Calculated properties

[DFT-LDA] PbSnCl2I2 (P-1, no. 2): energy of formation = -1.06 eV/atom